Simulation summary

| crystal | case | functional | remark | piezoelectrically stiffened longitudinal sound velocity along the c axis [km/s] |
|---|---|---|---|---|
| (Mg, Si)-codoped w-GaN with Mg on 8.33% and Si on 8.33% of cation sites | (0001) film at +2% biaxial strain, one quasi-random Ga40Mg4Si4N48 cell | DFT (PBEsol) | not checked against measurements | 7.78 |
| wurtzite AlN with In on 16.7% of the cation sites and La on 16.7% of the cation sites | stress-free, one quasi-random Al32In8La8N48 cell | HSE06 hybrid DFT | - | 7.79 |
| Y-doped wurtzite ZnO with Y on 12.5% of cation sites and charge-compensating vacancies on 6.25% of cation sites | stress-free, one quasi-random Zn39Y6O48 cell | r2SCAN meta-GGA | not checked against measurements | 6.08 |
| wurtzite GaN with 4.17% of the anions replaced by As | stress-free, Ga48N46As2 cell | r2SCAN+rVV10 | not checked against measurements | 7.97 |
| (Be, Ge)-codoped w-GaN with Be on 4.17% and Ge on 4.17% of cation sites | stress-free, one quasi-random Ga44Be2Ge2N48 cell | HSE06 hybrid DFT | not checked against measurements | 8.22 |
| wurtzite ZnO alloyed with Ca at 25% of the cation sites | (0001) film at -2% biaxial strain, one quasi-random Zn36Ca12O48 cell | r2SCAN meta-GGA | not checked against measurements | 6.23 |
| (Na, In)-codoped w-ZnO with Na on 25% and In on 25% of cation sites | stress-free, one quasi-random Zn24Na12In12O48 cell | HSE06 hybrid DFT | not checked against measurements | 5.02 |